the aqueous cleavage of the In-As bond of InCl2(H2O)-AsH2 (a cluster model of InAs) by H3PO4, 3 further explicit waters, etchant at 1 mol/L, a path on which the metal first binds the new group by PBE0-D3(BJ)/SMD//B3LYP-D4 (remark: this method missed its lab check; includes the metal's uptake of water; the metal may hold too few waters) => Gibbs free energy of the first intermediate (bond intact, new non-water ligand on the metal) relative to the separated reactants at 25 °C -19.3 kJ mol⁻¹, ΔG(separated reactants → TS2) at 25 °C with 2 H transfers in TS2 58.2 kJ mol⁻¹